Calculated properties

- gas-phase dissociative ionization e⁻ + Sc(NH2)(NEtMe)2 → Sc(NH2)(NEtMe) + NEtMe⁺ (rearranged) + 2 e⁻: B2GP-PLYP-D3(BJ)//ωB97X-D3(BJ) (remark: not checked against measurements) thermodynamic threshold energy at 0 K 8.96 eV
- hexagonal lanthanum sesquioxide, Ti-for-La substitution, charge 0, spin 1/2, about Cs symmetry, nucleus: O with 5 La at 2.45 to 2.80 Å, 3.35 Å from the atom with the most spin: HSE06 ¹⁷O HFC principal value A_ii (lowest in magnitude) -1.25 MHz, ¹⁷O HFC principal value A_ii (second largest in magnitude) -1.26 MHz, ¹⁷O HFC principal value A_ii (greatest in magnitude) -2.35 MHz, core contribution to the ¹⁷O Fermi contact term 0.06 MHz
- aqueous half-reaction [Ru(NH3)3(H2O)4]⁴⁺ + e⁻ ⇌ [Ru(NH3)3(H2O)3]³⁺ + H2O: r²SCAN-D4/SMD//B3LYP-D4 with no outer waters and a literature proton hydration energy (remark: the same calculation in ωB97M-V/SMD missed its lab check; the method's mean absolute error on like measurements is 0.26 V) standard electrode potential relative to the standard hydrogen electrode (SHE) 2.64 V
- gaseous Co(CO)2(NO)(PMe3), name: dicarbonyl(nitrosyl)(trimethylphosphine)cobalt: binary-encounter-Bethe (BEB) theory on Hartree-Fock orbitals with an ωB97M-V threshold (remark: not checked against measurements; its ionization threshold is unsure; spin-contaminated) total ionization cross section at an incident electron energy of 8 eV 0.174 Å², total ionization cross section at an incident electron energy of 10 eV 0.665 Å², total ionization cross section at an incident electron energy of 12 eV 1.23 Å², total ionization cross section at an incident electron energy of 15 eV 2.34 Å², total ionization cross section at an incident electron energy of 20 eV 5.67 Å², total ionization cross section at an incident electron energy of 30 eV 12.3 Å²
- a single Mo adatom on Cu(111) with Mn in a quarter of its top layer: PBEsol (remark: not checked against measurements; a lower route may have been missed; functionals disagree on its spin; the added element's arrangement is assumed) activation energy for adatom hopping along the easiest direction 1.196 eV
- pristine Al(110) after an uptake of 8.9 F atoms nm⁻², recoil ejection of AlF from the surface, kick along the outward normal to the group AlF as a whole, which has 4 Al-F and 1 Al-Al bonds to the surface and whose Al lies 1.43 Å below the highest atom, 0.90 nm² cell at 0 K: RPBE on r²SCAN geometries (remark: the same calculation in r2SCAN missed its lab check on differences between elements' cohesive energies) frozen-geometry removal energy E_rem of neutral AlF 6.74 eV
- HfZrO4 (hafnium zirconate) [#7], complex formed by an Al-for-Zr substitution and a W-for-Hf substitution, polar orthorhombic phase, Hf and Zr in alternate (001) planes, charge -1, spin 1, about C1 symmetry, nucleus: Zr with 7 O at 2.04 to 2.28 Å, 3.46 Å from the atom with the most spin: DD-PBE0 on HSE06 geometries (remark: hardly checked against measurements for such a metal; the isotropic part is numerically unsure by about 3 MHz; the isotropic part lacks core polarization) ⁹¹Zr Fermi contact term A_iso -6.96 MHz
- Y atom at the [1-210]-axis symmetric tilt grain boundary on the (10-11) plane of hcp Ru, solute on the Ru site 1.9 Å away from the interface plane, boundary area of 0.66 nm² per solute atom: r2SCAN (remark: this method missed its lab check) segregation energy relative to a substitutional site in bulk Ru (negative = favorable segregation) -0.15 eV